DFT-r2SCAN run on amorphous In-Ga-Zn oxide (In:Ga:Zn = 1:3:6), nearest metal to an H on metal at an O vacancy holding one H (charge -1; with two electrons trapped on metals) (remark: such values missed their lab check; a learned potential made the glass; some sites may ionize in a larger cell; some sites include a lasting rearrangement of the glass; most sites are probably less stable than at charge +1) finished: magnitude of the ⁶⁷Zn quadrupole coupling constant C_Q, averaged over 16 sites where the metal is Zn = 20.5 MHz, smallest absolute ⁶⁷Zn NQCC (C_Q) of 16 sites with Zn in that position = 8.8 MHz, ⁶⁷Zn NMR quadrupolar coupling magnitude abs(C_Q), highest of 16 Zn sites = 43.5 MHz, 1σ width of the distribution of zinc-67 quadrupolar coupling (C_Q) magnitudes over 16 Zn sites = 9.6 MHz
DFT-r2SCAN run on amorphous In-Ga-Zn oxide (In:Ga:Zn = 2:1:2), nearest metal to an H on metal at an O vacancy holding two H (charge 0) (remark: such values missed their lab check; a learned potential made the glass; most sites include a lasting rearrangement of the glass) finished: magnitude of the ⁶⁷Zn quadrupole coupling constant C_Q, averaged over 4 sites where the metal is Zn = 23.2 MHz, smallest absolute ⁶⁷Zn NQCC (C_Q) of 4 sites with Zn in that position = 12.1 MHz, ⁶⁷Zn NMR quadrupolar coupling magnitude abs(C_Q), highest of 4 Zn sites = 30.5 MHz, 1σ width of the distribution of zinc-67 quadrupolar coupling (C_Q) magnitudes over 4 Zn sites = 7.9 MHz
HSE06 on r²SCAN geometries run on amorphous gallium-zinc oxide (5:1 Ga:Zn), metal atom (of those within 4 Å) whose 1s level changes most at interstitial H (charge +1) (remark: such values missed their lab check; a learned potential made the glass; some sites include a lasting rearrangement of the glass) finished: magnitude of the ⁶⁷Zn quadrupole coupling constant C_Q, averaged over 11 sites where the metal is Zn = 27.1 MHz, smallest absolute ⁶⁷Zn NQCC (C_Q) of 11 sites with Zn in that position = 12.0 MHz, ⁶⁷Zn NMR quadrupolar coupling magnitude abs(C_Q), highest of 11 Zn sites = 46.2 MHz, 1σ width of the distribution of zinc-67 quadrupolar coupling (C_Q) magnitudes over 11 Zn sites = 12.7 MHz, site-averaged ⁶⁷Zn quadrupolar coupling magnitude abs(C_Q) over 3 sites bonded to 3 O = 42.7 MHz, site-averaged ⁶⁷Zn quadrupolar coupling magnitude abs(C_Q) over 5 sites bonded to 4 O = 25.9 MHz
HSE06 on r²SCAN geometries run on amorphous indium-zinc oxide (1:5 In:Zn), nearest metal to an H on metal at an O vacancy holding two H (charge 0) (remark: such values missed their lab check; a learned potential made the glass) finished: magnitude of the ⁶⁷Zn quadrupole coupling constant C_Q, averaged over 10 sites where the metal is Zn = 21.5 MHz, smallest absolute ⁶⁷Zn NQCC (C_Q) of 10 sites with Zn in that position = 9.4 MHz, ⁶⁷Zn NMR quadrupolar coupling magnitude abs(C_Q), highest of 10 Zn sites = 55.5 MHz, 1σ width of the distribution of zinc-67 quadrupolar coupling (C_Q) magnitudes over 10 Zn sites = 14.6 MHz